## ZnGa2GeO6 (space group P-3m1), Ga_Zn (q = 0), 40-atom simulation cell, with respect to the elemental phases
DFT (LDA) results
remark: doubtful: it includes the strain energy of another functional's geometry
ΔE_f: -1.41 eV

## TiNiGe (titanium nickel germanide) (space group P4/nmm), Ti_Ni (q = 0), 24-atom simulation cell, with respect to the elemental phases
r²SCAN-L results
remark: doubtful: it includes the strain energy of another functional's geometry
ΔE_f: 0.83 eV

## In3Ga5Sb8 (space group P3m1), neutral In vacancy (site 3 of 3), 48-atom cell, from the pure elements
DFT-r2SCAN results
ΔE_f: 2.11 eV

## Ti2NbGe2 (space group P4/mbm), neutral Ge vacancy, 40-atom cell, from the pure elements
DFT-r2SCAN results
ΔE_f: 3.22 eV

## K2Mg2Si2O7 (space group P-31m), V_Mg (q = 0), 39-atom simulation cell, with respect to the elemental phases
DFT-HSE06 results
remark: doubtful: it includes the strain energy of another functional's geometry
ΔE_f: 10.73 eV

## HPN2 (space group P212121), V_N (q = 0) (2-fold site), 32-atom simulation cell, with respect to the elemental phases
DFT-r2SCAN results
ΔE_f: 3.33 eV

## SrMgAgZn (space group R3m), neutral Mg-on-Ag antisite, 32-atom cell, from the pure elements
DFT-r2SCAN results
ΔE_f: 0.66 eV

## HfRuPdGa intermetallic (space group I-4m2), V_Ga (q = 0), 32-atom simulation cell, with respect to the elemental phases
r²SCAN+SOC results
remark: doubtful: it includes the strain energy of another functional's geometry
ΔE_f: 2.81 eV

## Na2AcBiSe4 (sodium actinium bismuth selenide) (space group P2/m), V_Se (q = 0) (next to 1 Ac, 2 Bi and 3 Na), 32-atom simulation cell, with respect to the elemental phases
MACE-MPA-0+D3(BJ) (machine-learned potential) results
ΔE_f: 2.85 eV

## Y3Rh9Sn3Si2 (yttrium rhodium tin silicide) (space group P-62m), V_Rh (q = 0) (12-fold site), 34-atom simulation cell, with respect to the elemental phases
DFT-HSE06 results
remark: doubtful: it includes the strain energy of another functional's geometry
ΔE_f: 2.81 eV

## Ti2MnFeRh2Al2 (space group P-4m2), V_Mn (q = 0), 32-atom simulation cell, with respect to the elemental phases
DFT-PBEsol results
ΔE_f: 0.88 eV

## SrPtAu11 intermetallic (space group P-1), V_Au (q = 0) (site 7 of 7), 26-atom simulation cell, with respect to the elemental phases
DFT-PBEsol results
ΔE_f: 0.52 eV

## YIn6GaN8 (yttrium indium gallium nitride) (space group P-42m), Y_In (q = 0) (site 2 of 3), 32-atom simulation cell, with respect to the elemental phases
MACE-MPA-0 (machine-learned potential) results
ΔE_f: -2.60 eV

## ZrNiSi (zirconium nickel silicide) (space group Pnma), P_i (q = 0), 24-atom simulation cell, with respect to the elemental phases
SevenNet-0 (machine-learned potential) results
ΔE_f: 0.61 eV

## ordered Zr0.5Ti0.5O2 (space group I41md), V_Zr (q = 0), 36-atom simulation cell, with respect to the elemental phases
optB86b-vdW results
remark: doubtful: it includes the strain energy of another functional's geometry
ΔE_f: 16.59 eV

## Sc3TiIr4 (space group P4/mmm), neutral Ir vacancy (next to 6 Ir, 4 Sc and 4 Ti), 32-atom cell, from the pure elements
DFT-PBEsol results
ΔE_f: 2.04 eV

## Sc3IrO7 (scandium iridium oxide) (space group C2221), Sc_Ir (q = 0), 44-atom simulation cell, with respect to the elemental phases
MACE-MPA-0 (machine-learned potential) results
remark: not the ground state
ΔE_f: -5.93 eV

## LaTiO3 (lanthanum titanium trioxide) (space group R-3c), O_i (q = 0), 30-atom simulation cell, with respect to the elemental phases
DFT-r2SCAN results
ΔE_f: -2.74 eV

## ScAgCuAl intermetallic (space group F-43m), V_Al (q = 0), 32-atom simulation cell, with respect to the elemental phases
DFT-r2SCAN results
ΔE_f: 2.57 eV

## YCuO3 (yttrium copper oxide) (space group Pnma), V_O (q = 0) (next to 1 Cu), 40-atom simulation cell, with respect to the elemental phases
SOGGA results
remark: doubtful: it includes the strain energy of another functional's geometry
ΔE_f: 1.64 eV

## Pb2SnSeTe2 (space group P1), V_Te (q = 0) (site 2 of 4), 24-atom simulation cell, with respect to the elemental phases
DFT (LDA) results
remark: doubtful: it includes the strain energy of another functional's geometry
ΔE_f: 2.07 eV

## ordered GaSe0.375S0.625 (space group P1), V_S (q = 0) (site 2 of 5), 32-atom simulation cell, with respect to the elemental phases
HSE06+D3(BJ) results
remark: doubtful: it includes the strain energy of another functional's geometry
ΔE_f: 3.80 eV

## AgCuIn2Bi2 (space group F222), neutral Ag vacancy, 36-atom cell, from the pure elements
DFT-r2SCAN results
ΔE_f: -0.02 eV

## Sr4PbO5 (strontium lead oxide) (space group I4), Cu_i (q = 0), 30-atom simulation cell, with respect to the elemental phases
AM05 results
remark: doubtful: it includes the strain energy of another functional's geometry
ΔE_f: 3.91 eV